DFT results

Task: estimate the an independent-particle absorption spectrum (r2SCAN, shifted to HSE06's gap) result for Pb4Zr3TiO12 (space group Pm) (gap: HSE06, wavelength: 589, thickness: 500).
Answer: theoretical optical absorption edge minus bandgap 0.17 eV, n(589 nm) 2.40 and optical birefringence at 589 nm 0.055

Task: estimate the r2SCANh result for NaY₂MgIrH₁₂ (space group R3m, rhombohedral).
Answer: magnetization M 0.0 μ_B/atom